DFT results

When one impact of a neutral 50 eV Ar atom on dimerized Si(100) (2×1) with a single H chemisorbed on every dimer atom (incident at 55° from the normal, on a line that passes 1.74 Å from H 1.4 Å above the top and 0.54 Å from H 1.4 Å above the top, slab at 0 K, at the moment of the greatest force on the projectile) is calculated with r2SCAN molecular dynamics (remark: one trajectory, not a mean), the force on the incident particle is 27.5 eV/Å, the separation between the projectile and its nearest Si neighbour is 1.59 Å, the projectile depth below the topmost host atom (negative if above) is -1.16 Å and the projectile kinetic energy Ek is 32.47 eV.